Calculated properties

With MS0, we obtain for a (010) surface slab of dichromium boride (about 7 Å thick, with Mo for the outermost Cr) (remark: doubtful) a total magnetic moment per atom of 0.26 Bohr magnetons per atom. Calculations on a (10-10)-oriented surface of hexagonal rubidium nickel tribromide [P63/mmc] (6.3 Å film) with HISS (remark: not the ground state) yield a total magnetic moment per atom of 0.40 Bohr magnetons per atom. Calculations on a (110)-oriented surface of tetragonal Co4Cu [I4/m] (11.7 Å film) with DFT (r2SCAN) yield a total magnetic moment per atom of 1.50 Bohr magnetons per atom. Calculations on a (11-20)-oriented surface of trigonal MnRh3Sc2 [P-3m1] (8.8 Å film) with DFT (PBEsol) yield a total magnetic moment per atom of 0.71 Bohr magnetons per atom. With r2SCAN+rVV10, we obtain for a (110)-oriented surface of tetragonal Fe4Hf5Mo [P4/mmm] (6.6 Å film) a total magnetic moment per atom of 0.60 Bohr magnetons per atom. Calculations on a (001)-oriented surface of orthorhombic CoPt2 [Cmcm] (9.5 Å film) with optPBE-vdW yield a total magnetic moment per atom of 0.84 Bohr magnetons per atom. Calculations on a (100)-oriented surface of monoclinic BaCrO4Sr [P21/m] (11.1 Å film) with DFT (r2SCAN) yield a total magnetic moment per atom of 0.29 Bohr magnetons per atom. With hybrid DFT (HSE06), we obtain for a (010)-oriented surface of monoclinic CFe2Sc2Sn2 [C2/m] (5.1 Å film) a total magnetic moment per atom of 0.63 Bohr magnetons per atom. With DFT (r2SCAN), we obtain for a (110)-oriented surface of tetragonal AlAu3Mn2 [P4mm] (7.1 Å film) a total magnetic moment per atom of 1.44 Bohr magnetons per atom. Calculations on monoclinic Fe5Ni7 [C2/m] with WC yield a total magnetic moment per atom of 1.46 Bohr magnetons per atom. With r2SCAN+rVV10, we obtain for monoclinic Bi2CaMn2 [P21/m] (remark: not the ground state) a total magnetic moment per atom of 1.69 Bohr magnetons per atom. Calculations on the (10-10) surface of Ba2NiF6 [P-3m1] (9.9 Å film) with DFT (PBEsol) yield a total magnetic moment per atom of 0.22 Bohr magnetons per atom.